Simulation summary

[DFT (PBEsol)] moissanite-6H (silicon carbide), uniaxially strained by -1.5% along [0001]: hole mass (harmonic mean over directions) = 0.513 m_e [experimental value: SiC (6H, P63mc): hole mass 1 m_e (p-type, Hall measurements)]
[WC] Ga3Al2N5 [I-4m2]: hole mass (harmonic mean over directions) = 0.518 m_e
[DFT (PBEsol)] Ba3HfZr2O9 [Cmmm] (remark: doubtful): hole mass (harmonic mean over directions) = 1.158 m_e
[r2SCAN meta-GGA] Hf2ZrGeO8 [P2], on the lattice of Hf2TiGeO8 (remark: doubtful): hole mass (harmonic mean over directions) = 3.253 m_e